Task: estimate the SCAN result for the scandium aluminum nitride Sc₂AlN₃ [P-3m1, No. 164] (under biaxial strain of -1.5% in the (0001) plane, other dimensions fixed).
Answer: energy relative to the unstrained cell 9.464 meV/atom and mean in-plane stress, positive in tension -9.761 GPa

Q: What does HSE06 give for Sc₂PN [P4/mmm, No. 123] (P = 4.5 GPa)?
A: The volume is 15 Å³ per atom.

Q: What does rigid-ion Morse (force field) give for the strontium manganese oxide Sr₂MnO₃ [Immm, No. 71] (-1% strain applied along the [010] axis) (remark: doubtful: it relaxed to a cell whose proportions differ from the given one's by over 8%)?
A: The lowest optical phonon at the zone centre (negative if imaginary) is -82.90 cm⁻¹.

Q: What does HSE06 give for As₂SO₆ [C2/c, No. 15]?
A: The mean electron mass is 2.10 electron masses.